* Mg₂Ga₄Al in I4/mmm: r²SCAN absorptive part of the interband relative permittivity at 3 eV 22, absorptive part of the interband relative permittivity at 5 eV 3.4
* Au₈Zn₂Sn in C2/m: r²SCAN absorptive part of the interband relative permittivity at 0.5 eV 99, absorptive part of the interband relative permittivity at 0.75 eV 50, absorptive part of the interband relative permittivity at 1 eV 37, absorptive part of the interband relative permittivity at 1.25 eV 29, absorptive part of the interband relative permittivity at 1.5 eV 23, absorptive part of the interband relative permittivity at 2 eV 14
* CuAu₄ in I4/mmm: r²SCAN absorptive part of the interband relative permittivity at 0.5 eV 18, absorptive part of the interband relative permittivity at 0.75 eV 7.7, absorptive part of the interband relative permittivity at 1 eV 2.9, absorptive part of the interband relative permittivity at 1.25 eV 1.5, absorptive part of the interband relative permittivity at 1.5 eV 0.89, absorptive part of the interband relative permittivity at 2 eV 4.4
* FeNi₆Rh in P6̄m2: r²SCAN absorptive part of the interband relative permittivity at 3 eV 14, absorptive part of the interband relative permittivity at 5 eV 5.2
* Bi₂ZnF₁₁ in Ibam: r²SCAN absorptive part of the interband relative permittivity at 0.5 eV 5.1, absorptive part of the interband relative permittivity at 0.75 eV 1.5, absorptive part of the interband relative permittivity at 1 eV 0.59, absorptive part of the interband relative permittivity at 1.25 eV 0.25, absorptive part of the interband relative permittivity at 1.5 eV 0.08, absorptive part of the interband relative permittivity at 2 eV 0.05
* Sr₃Re₂O₉ in R3̄m: r²SCAN absorptive part of the interband relative permittivity at 3 eV 0.24, absorptive part of the interband relative permittivity at 5 eV 4.0
* LiCu₂P₂ in I4/mmm: r²SCAN absorptive part of the interband relative permittivity at 0.5 eV 9.1, absorptive part of the interband relative permittivity at 0.75 eV 4.9, absorptive part of the interband relative permittivity at 1 eV 3.3, absorptive part of the interband relative permittivity at 1.25 eV 3.3, absorptive part of the interband relative permittivity at 1.5 eV 2.4, absorptive part of the interband relative permittivity at 2 eV 4.1
* La₈AgSn₂ in C2/m: r²SCAN absorptive part of the interband relative permittivity at 3 eV 12, absorptive part of the interband relative permittivity at 5 eV 5.0